## Cs2KMoF6(1 0 0) surface in Fm-3m, terminated by a half-occupied layer of Cs, with F beneath, from the bulk band edges
HSE06 results
electron affinity: -0.80 eV

## orthorhombic germanium(IV) sulfide(1 0 0) surface in Fdd2, terminated by a half-occupied layer of Ge, with S beneath, from the bulk band edges
HSE06 results
electron affinity: 3.74 eV

## Sr3MnSn2O9 in P-3m1, (10-12) surface, ending in half a plane of O over Sr3MnSn2O3, from the bulk band edges
HSE06 results
electron affinity: 4.90 eV

## Ca4P2Te(1 0 0) surface in I-42d, terminated by a half-occupied layer of Te, with 2 Ca beneath, from the bulk band edges
r2SCAN+rVV10 results
electron affinity: 2.27 eV

## shandite-type Co3InSnS2(0001) surface, S-terminated, with Co3Sn beneath, from the bulk band edges
HSE06 results
electron affinity: 5.23 eV

## Ni3Se4O10Cl2(0 1 0) surface in C2/m, terminated by a half-occupied layer of NiCl2, with 3 O beneath, from the bulk band edges
HSE06 results
electron affinity: 3.09 eV

## Pr2SiO4(CN2) in P-1, (0 1 0) facet, N-terminated, with O beneath, from the bulk band edges
r2SCAN results
remark: 4f levels left out
electron affinity: 1.74 eV

## MgHf2O5(1 0 0) surface in Cmcm, MgHf2O5-terminated, with MgHf2O5 beneath, from the bulk band edges
r2SCAN results
electron affinity: 1.10 eV

## ordered Mg0.75Zn0.25O(2 1 0) surface in P-43m, terminated by Zn (out of MgZn), with a half-occupied layer of O, a half-occupied layer of Mg and 2 O beneath, from the bulk band edges
r2SCAN results
electron affinity: 2.47 eV

## Zn2MoO4(TeO3) in P21, (0 0 1) facet, Te-terminated, with O beneath, from the bulk band edges
r2SCAN results
electron affinity: 3.20 eV

## ordered CdGeAs0.5P1.5(1 1 -1) surface in C2, CdP-terminated, with Ge beneath, from the bulk band edges
r2SCAN results
electron affinity: 4.24 eV

## β-Ag8SnSe6(1 1 0) surface, Se-terminated, with Ag, Ag and Ag beneath, from the bulk band edges
r2SCAN results
electron affinity: 5.15 eV

## Cu2HgSiTe2Se2(1 1 1) surface in Fmm2, terminated by a half-occupied layer of Hg, with Te beneath, from the bulk band edges
HSE06 results
electron affinity: 4.18 eV

## mawsonite (Cu6Fe2SnS8), (1 0 0) facet, CuSnS2-terminated, with Cu2S2 beneath, from the bulk band edges
HSE06 results
electron affinity: 4.62 eV

## SrCaCo(PO4)2(0 1 0) surface in P-1, O-terminated, with O (out of PO), a half-occupied layer of O, P (out of PO) and Co beneath, from the bulk band edges
HSE06 results
electron affinity: 2.65 eV

## CaGa2As2(10-10) surface in P63/mmc, terminated by Ga (out of GaAs), with As (out of GaAs) and Ca beneath, from the bulk band edges
HSE06 results
electron affinity: 2.43 eV

## tetragonal Na3PS4 in P-421c, (001) surface, ending in 2 S over Na, from the bulk band edges
HSE06 results
electron affinity: 2.92 eV

## Bi3InSn2Se8 in C2/m, (100) surface, ending in Sn over 2 Se, from the bulk band edges
r2SCAN+rVV10 results
electron affinity: 4.19 eV

## Pb3SnTe4(0 1 0) surface in Pmn21, terminated by 2 Te, with 2 Pb beneath, from the bulk band edges
r2SCAN+rVV10 results
electron affinity: 3.65 eV

## Ag2SeO4 (silver selenate) in Fddd, (0 0 1) facet, terminated by 2 O, with Ag2Se beneath, from the bulk band edges
r2SCAN results
electron affinity: 5.74 eV

## rock-salt CaS in Fm-3m, (110) surface, ending in CaS over CaS, from the bulk band edges
r2SCAN results
electron affinity: 2.32 eV

## double perovskite Sr2CrTaO6(1 1 1) surface, terminated by a half-occupied layer of Cr, with SrO3 beneath, from the bulk band edges
HSE06 results
electron affinity: 0.94 eV

## Ba3Al2As4 in Pnma, (101) surface, ending in 2 Ba over BaAs, from the bulk band edges
HSE06 results
electron affinity: 1.26 eV

## vendidaite (Al2(SO4)(OH)3Cl·6H2O), (0 1 0) facet, terminated by 2 H, with 2 O beneath, from the bulk band edges
r2SCAN+rVV10 results
electron affinity: 1.34 eV

## NiV4S8(3 1 -2) surface in C2/m, terminated by a half-occupied layer of S, with S and V beneath, from the bulk band edges
r2SCAN results
electron affinity: 5.33 eV

## ordered CuTe0.5S1.5(1 1 0) surface in Cc, S-terminated, with Te and CuS beneath, from the bulk band edges
r2SCAN results
electron affinity: 4.26 eV

## SiSeS in C2/m, (100) surface, ending in Se over S, from the bulk band edges
r2SCAN+rVV10 results
electron affinity: 3.58 eV

## Cd2OS(1 0 1) surface in I-42d, terminated by a half-occupied layer of Cd, with S beneath, from the bulk band edges
r2SCAN results
electron affinity: 5.41 eV

## ordered In0.75Al0.25As(2 1 0) surface in P-43m, As-terminated, with 2 In beneath, from the bulk band edges
r2SCAN+rVV10 results
electron affinity: 4.05 eV

## Sr2CoMoO6 in C2/m, (20-1) surface, ending in half a plane of Co over O, from the bulk band edges
r2SCAN+U results
electron affinity: 2.73 eV

## La6IrO12(11-20) surface in R-3, La-terminated, with O beneath, from the bulk band edges
r2SCAN results
electron affinity: 2.50 eV

## Cu3PSe2S2(1 1 0) surface in Pmn21, Cu-terminated, with Se beneath, from the bulk band edges
HSE06 results
electron affinity: 3.68 eV